First-principles data

bare TiN(100) surface, H2 adsorbed on a full inhibitor layer of CF3COOH (bound by CF3COOH → C2O2F3* + ½ H2; 5.6 per nm²), surface cell area 1.78 nm² | transition-state theory on r²SCAN+rVV10 (remark: this method missed its lab check on layers' densities and losses) | log10 of the frequency factor for molecular desorption in s⁻¹ at 250 °C: 11.1 | 150 °C rate constant for desorption as the intact molecule, as log10(k/s⁻¹): 11.8 | 250 °C rate constant for desorption as the intact molecule, as log10(k/s⁻¹): 11.7 | 350 °C rate constant for desorption as the intact molecule, as log10(k/s⁻¹): 11.6 | 450 °C rate constant for desorption as the intact molecule, as log10(k/s⁻¹): 11.5
amorphous Ta2O5 with 4.7 OH per nm², carrying the product of O-H* + MoOCl4 → O-MoOCl3* + HCl, H2 adsorbed, 1.27 nm² cell | transition-state theory on r²SCAN+rVV10 (remark: not checked against measurements; one patch of a glass that a learned potential made; the precursor's own reaction is doubtful; the slab has a lower form) | log10 of the frequency factor for molecular desorption in s⁻¹ at 250 °C: 12.9 | 250 °C rate constant for desorption as the intact molecule, as log10(k/s⁻¹): 13.0 | 350 °C rate constant for desorption as the intact molecule, as log10(k/s⁻¹): 13.0 | 450 °C rate constant for desorption as the intact molecule, as log10(k/s⁻¹): 13.0
bare W(110), H2 adsorbed on a full inhibitor layer of diethyl sulfide (bound by Et2S → C2H5S* + C2H5*; 2.7 per nm²), 1.48 nm² cell | transition-state theory on r²SCAN+rVV10 (remark: this method missed its lab check on layers' densities and losses; the reference surface relaxed to a lower form) | log10 of the frequency factor for molecular desorption in s⁻¹ at 250 °C: 10.8 | 150 °C rate constant for desorption as the intact molecule, as log10(k/s⁻¹): 11.5 | 250 °C rate constant for desorption as the intact molecule, as log10(k/s⁻¹): 11.4 | 350 °C rate constant for desorption as the intact molecule, as log10(k/s⁻¹): 11.3 | 450 °C rate constant for desorption as the intact molecule, as log10(k/s⁻¹): 11.2